First-principles data

Crystal & Symmetry & Case & Functional & Remark & Result \\
\hline
Al3 As2 Sb1 & No. 119 & - & DFT-PBE & - & calculated widest gap near the Fermi level 1.098 eV; calculated gap between filled and empty levels 1.098 eV \\
Br1 K1 P1 Ti1(11$\bar{2}$0) & No. 160 & slab thickness = 5.7 Å & DFT (LDA) & doubtful: the cells may differ in a second way, such as a distortion that only some of them made, so their differences needn't come from the stated change & electron affinity 3.42 eV \\
H3 Li2 Rb1(11$\bar{2}$0) & No. 164 & slab thickness = 5.0 Å & MACE-MPA-0 (machine-learned potential) & doubtful: the cells may differ in a second way, such as a distortion that only some of them made, so their differences needn't come from the stated change & surface energy 0.10 J/m² \\
WTiC2 & - & (11-20) film, about 8 Å thick ({110} on the underlying cubic axes), with Zr for the outermost Ti & DFT-PBEsol & - & calculated band gap 0.00 eV \\
GeBiSb3Te7 & P3m1 & - & rVV10 & - & lattice constant a 4.398 Å; lattice constant c 24.02 Å \\
ordered Sn$_{0.5}$Si$_{0.5}$C & No. 156 & neutral missing C atom (site 4 of 6), 36-atom simulation cell & DFT-HSE06 & - & calculated widest gap near the Fermi level 0.237 eV; calculated gap between filled and empty levels 0.237 eV; net spin moment of the cell 0.014 μB; largest spin moment on one atom 0.002 μB \\
Al2 N3 Ti1 & No. 59 & - & PET-OMAD-S (machine-learned potential) & - & volume 8.7 Å³ per atom \\
Al6 As4 P1 Sb1 & No. 8 & - & DFT (LDA) & - & calculated smallest direct gap 1.365 eV \\